formula & system & functional & remark & rate coefficient for ionization by electron impact (Maxwell–Boltzmann distribution, k_BT_e = 2 eV) [m³/s] & rate coefficient for ionization by electron impact (Maxwell–Boltzmann distribution, k_BT_e = 3 eV) [m³/s] & rate coefficient for ionization by electron impact (Maxwell–Boltzmann distribution, k_BT_e = 5 eV) [m³/s] & rate coefficient for ionization by electron impact (Maxwell–Boltzmann distribution, k_BT_e = 10 eV) [m³/s] \\
\hline
gaseous Ru(allyl)Cl(CO)2 & name: (allyl)dicarbonylchlororuthenium & binary-encounter-Bethe (BEB) theory on Hartree-Fock orbitals with an ωB97M-V threshold & not checked against measurements; Hartree-Fock's electronic state may differ from DFT's & 5e-16 & 3.8e-15 & 2.4e-14 & 1.3e-13 \\
gaseous TaOF3 & name: trifluorooxotantalum & binary-encounter-Bethe (BEB) theory on Hartree-Fock orbitals with an ωB97M-V threshold & not checked against measurements; Hartree-Fock's electronic state may differ from DFT's & 3.4e-17 & 4.3e-16 & 4.2e-15 & 3.2e-14 \\
gaseous Rh(EtCp)(C2H4) & name: (ethylcyclopentadienyl)(ethylene)rhodium & binary-encounter-Bethe (BEB) theory on Hartree-Fock orbitals with an ωB97M-V threshold & not checked against measurements; Hartree-Fock's electronic state may differ from DFT's & 1.4e-15 & 7.9e-15 & 4.2e-14 & 1.9e-13 \\
gaseous GaCl(NH3) & name: amminechlorogallium & binary-encounter-Bethe (BEB) theory on Hartree-Fock orbitals with an ωB97M-V threshold & not checked against measurements & 4.5e-16 & 3.1e-15 & 1.7e-14 & 7.7e-14 \\
gaseous Si(OH)(OtBu)2 & name: bis(tert-butoxo)(hydroxo)silicon & binary-encounter-Bethe (BEB) theory on Hartree-Fock orbitals with an ωB97M-V threshold & not checked against measurements & 6e-16 & 4.3e-15 & 2.9e-14 & 1.7e-13 \\
gaseous TeCl(NMe2) & name: chloro(dimethylamido)tellurium & binary-encounter-Bethe (BEB) theory on Hartree-Fock orbitals with an ωB97M-V threshold & not checked against measurements & 7e-16 & 4.5e-15 & 2.5e-14 & 1.2e-13 \\
gaseous GeCl2(thf) & name: dichloro(tetrahydrofuran)germanium & binary-encounter-Bethe (BEB) theory on Hartree-Fock orbitals with an ωB97M-V threshold & not checked against measurements & 4.8e-16 & 4e-15 & 2.6e-14 & 1.4e-13 \\
gaseous AcOH & name: acetic acid & binary-encounter-Bethe (BEB) theory on Hartree-Fock orbitals with an ωB97M-V threshold & not checked against measurements & 6.5e-17 & 6.8e-16 & 5.7e-15 & 3.7e-14 \\
gaseous AlH2I & name: dihydridoiodoaluminium & binary-encounter-Bethe (BEB) theory on Hartree-Fock orbitals with an ωB97M-V threshold & not checked against measurements & 4.2e-16 & 3.2e-15 & 1.9e-14 & 8.3e-14 \\
gaseous GeHI2 & name: diiodogermyl radical & binary-encounter-Bethe (BEB) theory on Hartree-Fock orbitals with an ωB97M-V threshold & not checked against measurements & 8e-16 & 5.6e-15 & 3.1e-14 & 1.3e-13 \\
gaseous RhCp(CO)(PMe3) & name: carbonyl(cyclopentadienyl)(trimethylphosphine)rhodium & binary-encounter-Bethe (BEB) theory on Hartree-Fock orbitals with an ωB97M-V threshold & not checked against measurements; Hartree-Fock's electronic state may differ from DFT's & 1.6e-15 & 8.8e-15 & 4.6e-14 & 2.2e-13 \\
gaseous GeCl3(OCH2CF3) & name: trichloro(2,2,2-trifluoroethoxy)germane & binary-encounter-Bethe (BEB) theory on Hartree-Fock orbitals with an ωB97M-V threshold & not checked against measurements & 1.4e-16 & 1.7e-15 & 1.5e-14 & 9.7e-14 \\
gaseous IrBr(CO)3 & name: bromotricarbonyliridium & binary-encounter-Bethe (BEB) theory on Hartree-Fock orbitals with an ωB97M-V threshold & not checked against measurements; Hartree-Fock's electronic state may differ from DFT's & 5e-16 & 3.7e-15 & 2.2e-14 & 1.1e-13 \\
gaseous HfF2(NMe2)2 & name: bis(dimethylamido)difluorohafnium & binary-encounter-Bethe (BEB) theory on Hartree-Fock orbitals with an ωB97M-V threshold & not checked against measurements; Hartree-Fock's electronic state may differ from DFT's & 4.7e-16 & 3.4e-15 & 2.2e-14 & 1.2e-13 \\
gaseous Ga(tBu) & name: (tert-butyl)gallium & binary-encounter-Bethe (BEB) theory on Hartree-Fock orbitals with an ωB97M-V threshold & not checked against measurements & 1e-15 & 5.2e-15 & 2.5e-14 & 1.1e-13 \\
gaseous Mo(cod)(CO)3 & name: tricarbonyl(1,5-cyclooctadiene)molybdenum & binary-encounter-Bethe (BEB) theory on Hartree-Fock orbitals with an ωB97M-V threshold & not checked against measurements; Hartree-Fock's electronic state may differ from DFT's & 1.7e-15 & 9.2e-15 & 4.6e-14 & 2.2e-13 \\
gaseous Ta(iPr)F4 & name: tetrafluoro(isopropyl)tantalum & binary-encounter-Bethe (BEB) theory on Hartree-Fock orbitals with an ωB97M-V threshold & not checked against measurements; Hartree-Fock's electronic state may differ from DFT's & 1.1e-16 & 1.2e-15 & 1e-14 & 6.9e-14 \\
gaseous B(CH2tBu)Cl2 & name: dichloro(neopentyl)borane & binary-encounter-Bethe (BEB) theory on Hartree-Fock orbitals with an ωB97M-V threshold & not checked against measurements & 2.4e-16 & 2.6e-15 & 2.1e-14 & 1.3e-13 \\
gaseous GaMe(NMe2) & name: (dimethylamido)(methyl)gallium & binary-encounter-Bethe (BEB) theory on Hartree-Fock orbitals with an ωB97M-V threshold & not checked against measurements & 6.9e-16 & 4e-15 & 2.1e-14 & 1e-13 \\
gaseous GeF3 & name: trifluorogermyl radical & binary-encounter-Bethe (BEB) theory on Hartree-Fock orbitals with an ωB97M-V threshold & not checked against measurements & 2.3e-17 & 2.7e-16 & 2.7e-15 & 2.1e-14 \\
gaseous HfCpCl & name: chloro(cyclopentadienyl)hafnium & binary-encounter-Bethe (BEB) theory on Hartree-Fock orbitals with an ωB97M-V threshold & not checked against measurements; Hartree-Fock's electronic state may differ from DFT's; a ground state's spin is unsure; spin-contaminated & 1.7e-15 & 8.4e-15 & 3.8e-14 & 1.6e-13 \\
gaseous NbO(NH2)3 & name: triamidooxoniobium & binary-encounter-Bethe (BEB) theory on Hartree-Fock orbitals with an ωB97M-V threshold & not checked against measurements; Hartree-Fock's electronic state may differ from DFT's; a structure keeps a stray imaginary mode & 3.1e-16 & 2.4e-15 & 1.6e-14 & 8.4e-14 \\
gaseous CCl4 & name: carbon tetrachloride & binary-encounter-Bethe (BEB) theory on Hartree-Fock orbitals with an ωB97M-V threshold & not checked against measurements & 2.1e-16 & 2.1e-15 & 1.6e-14 & 9.1e-14 \\
gaseous SiH(OEt)2 & name: diethoxohydridosilicon & binary-encounter-Bethe (BEB) theory on Hartree-Fock orbitals with an ωB97M-V threshold & not checked against measurements & 5e-16 & 3.2e-15 & 1.9e-14 & 1e-13 \\